DFT results

Crystal  Symmetry  System  Method  Remark  Surface energy [J/m²]
MnNi7  Fm-3m  (100) surface  DFT (r2SCAN)  -  2.48
BiGaO4  P2/c  (120) surface  DFT (r2SCAN)  -  1.16
NaGeN  P63mc  (11-21) surface  DFT (r2SCAN)  may be polar  0.87
La8Ge5Te  I-4  (310) surface  DFT (r2SCAN)  -  0.90
CsClO3  R3m  (0001) surface  DFT (r2SCAN)  -  0.15
tetragonal Ni$_{3}$Zn (110)  I4/mmm, #139  -  DFT (r2SCAN)  -  2.16
rhombohedral Na$_{4}$Pt$_{3}$O$_{8}$ (0001)  R$\bar{3}$m, #166  -  DFT (r2SCAN)  may be polar  0.82
clinopyroxene MgGeO$_{3}$ (010)  -  -  DFT (r2SCAN)  -  1.04
triclinic Ba$_{4}$Bi$_{2}$O$_{9}$ (10$\bar{2}$)  P$\bar{1}$, #2  -  DFT (r2SCAN)  -  0.68
cubic Zr$_{3}$Cu$_{3}$C (100)  Fd$\bar{3}$m, #227  -  DFT (r2SCAN)  -  2.11
ε-Zn(OH)$_{2}$ (010)  -  -  r2SCAN+rVV10  -  0.79
FeCo10B3  Fm-3m  (110) surface  DFT (r2SCAN)  -  2.58
MgRh2P  Pnma  (011) surface  DFT (r2SCAN)  -  1.30
cubic Sm$_{3}$Au$_{3}$Bi$_{4}$ (100)  I$\bar{4}$3d, #220  -  DFT (r2SCAN)  -  0.91
Ag₂HgSnSeS₃  No. 8  (010) facet  DFT (r2SCAN)  -  0.34
C54 TiGe2  Fddd  (111) surface  DFT (r2SCAN)  -  1.26